Calculations on In on Hf's site next to Ta on Hf's site in monoclinic HfO2 (space group P21/c) (charge +1, spin 1/2, about C1 symmetry, nucleus: O with 1 Ta at 2.03 Å, 1 Hf at 2.04 Å and 1 In at 2.11 Å, 2.81 Å from the atom with the most spin) with PBEsol on HSE06 geometries yield an isotropic ¹⁷O hyperfine coupling a of -2.69 MHz, an axial ¹⁷O hyperfine coupling b (A∥ = a + 2b) of -5.41 MHz, a quadrupole coupling eQVzz/h of ¹⁷O of 1.08 MHz and a net spin on the atom (in its Voronoi cell) of 0.033 electrons. With DD-PBE0 on HSE06 geometries, we obtain for a Tc_Zr center in baddeleyite (ZrO2) (charge -3, spin 1, about C1 symmetry, nucleus: O with 1 Tc at 2.07 Å and 3 Zr at 2.09 to 2.25 Å, 2.07 Å from the atom with the most spin) (remark: this charge is never the stable one; the ground state is unsure) an isotropic ¹⁷O hyperfine coupling a of -4.72 MHz, an axial ¹⁷O hyperfine coupling b (A∥ = a + 2b) of 2.53 MHz, a quadrupole coupling eQVzz/h of ¹⁷O of -1.79 MHz and a net spin on the atom (in its Voronoi cell) of 0.063 electrons. With r2SCAN on HSE06 geometries, we obtain for C on Al's site next to Mg on Al's site in alpha-Al2O3 (space group R-3c) (charge +2, spin 1, about C1 symmetry, nucleus: O with 4 Al at 1.86 to 2.03 Å, 2.5 Å from the atom with the most spin) (remark: in a test radical the isotropic part was over 25% off the all-electron value) an isotropic ¹⁷O hyperfine coupling a of -10.8 MHz and an axial ¹⁷O hyperfine coupling b (A∥ = a + 2b) of -10.8 MHz. With PBEsol on HSE06 geometries, we obtain for the Ta_Hf–Y_Zr pair in Hf1 O4 Zr1 (space group Pc) (polar orthorhombic phase, Hf and Zr in alternate (001) planes, charge +1, spin 1/2, about C1 symmetry, nucleus: O with 2 Hf at 2.11 to 2.16 Å, 1 Y at 2.38 Å and 1 O at 2.39 Å, with the most spin) (remark: a lower, rearranged state exists) an isotropic ¹⁷O hyperfine coupling a of -25.2 MHz, an axial ¹⁷O hyperfine coupling b (A∥ = a + 2b) of -71.2 MHz, a quadrupole coupling eQVzz/h of ¹⁷O of -7.11 MHz and a net spin on the atom (in its Voronoi cell) of 0.470 electrons.